First-principles data

La2GaSi2Ge [No. 187], on the lattice of La2GaAl2Ge; HSEsol+SOC; computed E_gap 0.0 eV
Ti3Ga [No. 221]; DFT (LDA); electronic density of states near the Fermi level (within about 0.2 eV) 0.888 states/eV per atom
CaRhO6Br [No. 149]; LAK; E_form -1.0 eV atom⁻¹
GaBr2I [No. 12]; GLLB-SC (remark: doubtful); orientationally averaged effective hole mass (harmonic average) 3.306 mₑ